Calculated properties

Au1 Ti2 in I4/mmm / vdW-DF-cx / volume 16.6 Å3/atom
Au1 Ca6 Pt5 in Immm, neutral interstitial O atom, 24-atom simulation cell, with respect to the elemental phases / HSE06 (remark: doubtful: it includes the strain energy of another functional's geometry) / formation energy -2.59 eV
potassium neodymium tungstate in C2/m, neutral missing W atom (4-fold site), supercell of 24 atoms / TM / total spin moment m_s of the cell 6 μ_B / maximum spin magnetic moment on a single atom 2.804 μ_B
Ag8 Li3 in C2/m / r²SCAN / Ag–neighbour distance averaged over the 12 closest atoms 2.860 Å
Ca2Co4Ge3P in P4mm / r2SCAN+rVV10 / D(E) averaged from about 0.4 eV below to about 0.4 eV above E_F 0.489 states/eV per atom / spin polarization near the Fermi level 14.02 % / maximum spin magnetic moment on a single atom 0.550 μ_B
Sr3Ca5LuAs6 in C2/m, close pair / PBEsol (remark: doubtful) / E(pair) − E(isolated defects) -0.118 eV
Mn1 Na2 O4 Sn1 in P2/m, Al-on-Mn substitution, substituted fraction x = 1/4 / vdW-DF-cx (remark: doubtful: it includes the strain energy of another functional's geometry) / substitutional energy -2.83 eV
Ag1 Cu1 O4 Sr2 in P4/mmm / r²SCAN / bulk modulus K 112 GPa
CsCl-type ruthenium monosilicide in Pm-3m, Li-on-Ru substitution, substituted fraction x = 1/16 / r²SCAN / substitutional energy 1.85 eV
P1 Rb1 Zn1(11-20) surface in P-6m2, film thickness 6.1 Å / HSE06 / calculated E_gap 1.75 eV
Sr2Au6Zn3 in R-3c, neutral Zn vacancy, 44-atom cell / vdW-DF-C09 / D(E) averaged from about 0.4 eV below to about 0.4 eV above E_F 0.339 states/eV per atom
Ga8 S2 Se5 Te1 in P3m1, neutral missing Se atom (site 5 of 5), 48-atom simulation cell, with respect to the elemental phases / PET-OMAD-S+D3(BJ) (machine-learned potential) / formation energy 2.73 eV
PtCuAl in F-43m / PBEsol (remark: without LO-TO splitting) / highest Γ-point phonon frequency 273 cm^-1
Hf2 N3 V1 in P-3m1 / r2SCAN+SOC (remark: doubtful) / D(E) averaged from about 0.2 eV below to about 0.2 eV above E_F 0.476 states/eV per atom
B1 Ga2 P3(11-20) surface in P3m1, film thickness 3.6 Å / r2SCAN+D3(BJ)-ATM / surface energy 0.66 J/m2
Cu2 Hg1 S1 Se3 Sn1 in Cm, Ga-on-Sn substitution, substituted fraction x = 1/4 / HSE06 / substitutional energy -0.21 eV